First-principles data

monoclinic AlGa$_2$AsSe$_3$(010) surface (No. 8) (9.7 Å thin film) was studied in r²SCAN (remark: doubtful: the cell's symmetry or starting geometry may have kept it from a lower structure), where its computed lowest direct bandgap equals 1.465 eV. Within HSE, W incorporated on the Ti sublattice (W$_\text{Ti}$) in rhombohedral FeV$_3$Ti$_2$ (No. 166) (substitution level 1/8) is found to have a DOS near E$_F$ (about ±0.4 eV) of 0.488 states/eV per atom. Within DFT-LDA, tetragonal Cu$_3$Pt(100) surface (No. 139) (7.4 Å thin film) is found to have a WF of 5.27 eV. Pd5CuBi (P4/mmm) was studied in PET-OMat-S (machine-learned potential), where its mean atomic volume equals 17.3 Å³ per atom. hexagonal Ti$_4$SiC$_2$S(11-20) surface (No. 187) (7.7 Å thin film) was studied in HSE, where its WF equals 3.39 eV. Within AM05, rhombohedral Al$_3$Cu$_2$Ni$_2$ (No. 160) is found to have a DOS near E$_F$ (about ±0.2 eV) of 0.540 states/eV per atom. Within r²SCAN, orthorhombic CoTa(110) surface (No. 63) (8.5 Å thin film) is found to have a WF of 4.16 eV. tetragonal GaZn$_3$Pt$_4$ (No. 139) was studied in HISS, where its computed energy gap equals 0.00 eV. A neutral Sr vacancy (V$_\text{Sr}$) in monoclinic CuMg$_3$Sr (No. 11) (relative to the pure elements, supercell of 60 atoms) was studied in HSE (remark: doubtful: it includes the strain energy of another functional's geometry), where its E$_{form}$ equals 1.74 eV. WMo3P6Sb2 (Cm) was studied in r2SCAN+rVV10, where its DOS near E$_F$ (about ±0.4 eV) equals 0.193 states/eV per atom. Within HSE, tetragonal Al$_3$RhRu$_2$(110) surface (No. 123) (6.3 Å thin film) is found to have a DOS near E$_F$ (about ±0.2 eV) of 0.326 states/eV per atom. A neutral N vacancy (site 2 of 6) in Cr3HfTi2N6 (P3m1) (48-atom cell) was studied in BEEF-vdW, where its DOS near E$_F$ (about ±0.4 eV) equals 0.430 states/eV per atom, its spin polarization P close to the Fermi level equals 14.08 %, its net μ$_{spin}$ per cell equals 29.94 Bohr magnetons and its maximum local spin moment equals 2.602 Bohr magnetons. Within GGA-PBEsol, orthorhombic SnCu$_2$S$_3$(010) surface (No. 43) (5.7 Å thin film) is found to have a surface energy per unit area of 0.49 J m-2. Within HISS, tetragonal Cr$_5$V$_3$(110) surface (No. 123) (10.1 Å thin film) is found to have a computed energy gap of 0.00 eV. Within rev-vdW-DF2, Se incorporated on the C sublattice (Se$_\text{C}$) (next to 4 Mo and 2 W) in orthorhombic ordered W$_{0.5}$Mo$_{0.5}$C (No. 44) (substitution level 1/16) (remark: doubtful: it includes the strain energy of another functional's geometry) is found to have an energy of substitution of 3.39 eV. Within HSE, a neutral N vacancy (next to 1 In and 5 Sc) in YSc4In3N8 (C2/m) (32-atom cell, from the pure elements) (remark: doubtful: it includes the strain energy of another functional's geometry) is found to have an E$_{form}$ of 3.52 eV. Within SCAN0, Co incorporated on the Ga sublattice (Co$_\text{Ga}$) in monoclinic AlGaCaS$_4$ (No. 15) (substitution level 1/6) (remark: doubtful: the step to a band edge, which was taken from another method's bands, may not hold here) is found to have a computed largest E$_g$ near the Fermi energy of 2.319 eV. Within HISS, monoclinic SnPbS$_2$(010) surface (No. 12) (8.2 Å thin film) is found to have a computed lowest direct bandgap of 2.183 eV. Within GGA-PBEsol, a 2D form of SnTiZrS$_6$ is found to have an electron affinity of 5.91 eV. Within GGA-PBEsol, hexagonal InAg$_2$Ca (No. 194) is found to have an elastic modulus C$_{33}$ of 95.73 GPa, an elastic modulus C$_{44}$ of 22.55 GPa, a Poisson's ratio from the Hill-averaged bulk and shear moduli of 0.317, a v$_L$ (polycrystal) of 3.774 km/s, a transverse sound velocity v$_t$ of the polycrystalline aggregate of 1.952 km/s and a θ$_D$ from the mean sound velocity of 232.3 K. A neutral Se interstitial (Se$_\text{i}$) in triclinic Pt$_4$SSe$_5$Te$_2$ (No. 1) (supercell size: 24 atoms) was studied in HSE, where its DOS near E$_F$ (about ±0.4 eV) equals 0.185 states/eV per atom. Within GGA-PBEsol, a neutral Co vacancy (site 2 of 4) in Zr3Co8Ni (Cm) (36-atom cell) (remark: doubtful: it relaxed to a cell whose proportions differ from the given one's by over 8%) is found to have a DOS near E$_F$ (about ±0.4 eV) of 1.343 states/eV per atom, a spin polarization P close to the Fermi level of -38.95 %, a net μ$_{spin}$ per cell of 17.42 Bohr magnetons and a maximum local spin moment of 1.043 Bohr magnetons. Within GGA-PBEsol, orthorhombic Pd$_3$HfSc$_2$Ge$_3$ (No. 38) is found to have a θ$_D$ from the mean sound velocity of 328.4 K. Within r2SCAN+D3(BJ), neutral antisite Ga on the Ca sublattice (Ga$_\text{Ca}$) in tetragonal Ga$_2$PdPtCa (No. 129) (supercell size: 30 atoms) is found to have a DOS near E$_F$ (about ±0.4 eV) of 0.388 states/eV per atom. tetragonal PdPt$_5$ (No. 123) was studied in r2SCAN-L, where its DOS near E$_F$ (about ±0.2 eV) equals 1.874 states/eV per atom. Within HSE, a neutral K vacancy (V$_\text{K}$) in monoclinic MnKCl$_3$ (No. 11) (relative to the pure elements, supercell of 30 atoms) (remark: not the ground state; doubtful: it includes the strain energy of another functional's geometry) is found to have an E$_{form}$ of 5.15 eV. orthorhombic AlGa$_3$InP$_3$As$_2$ (No. 21) was studied in SG4, where its mean atomic volume equals 22.0 Å³ per atom. As substituting for N in Ba2AuN (R-3m) (1 in 13) was studied in HSE06+SOC, where its computed largest E$_g$ near the Fermi energy equals 1.253 eV and its computed HOMO-LUMO energy gap ΔE$_{HL}$ equals 1.253 eV. Within GGA-PBEsol, rhombohedral NiMgO$_3$ (No. 148) is found to have a lattice parameter a of 4.892 Å and a c-axis lattice parameter of 13.47 Å. Within SevenNet-0 (machine-learned potential), a neutral Zn vacancy (V$_\text{Zn}$) in trigonal ZnCu$_2$Sc$_3$ (No. 164) (relative to the pure elements, supercell of 36 atoms) is found to have an E$_{form}$ of 1.13 eV. Within r2SCAN+SOC, a neutral As vacancy (V$_\text{As}$) (next to 2 Ca, 1 Hf and 3 Y) in monoclinic HfY$_2$CaAs$_4$ (No. 10) (supercell size: 32 atoms) is found to have a DOS near E$_F$ (about ±0.4 eV) of 0.219 states/eV per atom. Within GGA-PBEsol, hexagonal InNi$_2$La(11-20) surface (No. 194) (11.0 Å thin film) is found to have a surface energy per unit area of 1.25 J m-2.